Crystal & Symmetry & Functional & Result \\
\hline
monoclinic Hf$_3$ZrO & Cm & r2SCAN, intrinsic part, bands filled at 300 K & unconventional spin Hall conductivity (r²SCAN, spin polarisation along the spin flow) 274 ħ/e S/cm; σ$_{SH}$ (r2SCAN) -92 ħ/e S/cm \\
rhombohedral Hg$_2$TeS & R3m & r2SCAN+rVV10 & average volume per atom 30.1 A^3/atom \\